{"compound": "Ba4Au3Bi", "space_group": "I4/mmm", "method": "DFT-r2SCAN", "minimum barium–gold bond distance d_min [angstrom]": 3.46, "minimum barium–bismuth bond distance d_min [angstrom]": 3.58}
{"compound": "La2NiIr4Si3", "space_group": "P-4m2", "method": "DFT-r2SCAN", "minimum iridium–silicon bond distance d_min [angstrom]": 2.44, "minimum nickel–iridium bond distance d_min [angstrom]": 2.47, "minimum lanthanum–iridium bond distance d_min [angstrom]": 3.15}
{"compound": "Na2Li3CoO4", "space_group": "Pnnm", "method": "r2SCAN+U", "minimum cobalt–oxygen bond distance d_min [angstrom]": 1.83, "minimum lithium–oxygen bond distance d_min [angstrom]": 1.88, "minimum sodium–oxygen bond distance d_min [angstrom]": 2.40}
{"compound": "H3S2", "space_group": "P1", "method": "r2SCAN+rVV10", "minimum hydrogen–sulfur bond distance d_min [angstrom]": 1.35}
{"compound": "YSb4Te7", "space_group": "P-3m1", "method": "r2SCAN+rVV10", "minimum antimony–tellurium bond distance d_min [angstrom]": 2.95, "minimum yttrium–tellurium bond distance d_min [angstrom]": 3.08}
{"compound": "antiperovskite Sr3SbN", "space_group": "Pm-3m", "method": "r2SCAN+rVV10", "minimum strontium–nitrogen bond distance d_min [angstrom]": 2.58, "minimum strontium–antimony bond distance d_min [angstrom]": 3.65}
{"compound": "VO(PO4)", "space_group": "C2/m", "method": "r2SCAN+rVV10", "minimum phosphorus–oxygen bond distance d_min [angstrom]": 1.53, "minimum vanadium–oxygen bond distance d_min [angstrom]": 1.55}
{"compound": "Ba2Pb2Cu2TaO8Cl", "space_group": "P4/mmm", "method": "DFT-r2SCAN", "minimum tantalum–oxygen bond distance d_min [angstrom]": 1.96, "minimum copper–oxygen bond distance d_min [angstrom]": 1.99, "minimum lead–oxygen bond distance d_min [angstrom]": 2.45, "minimum barium–oxygen bond distance d_min [angstrom]": 2.83, "minimum lead–chlorine bond distance d_min [angstrom]": 3.37}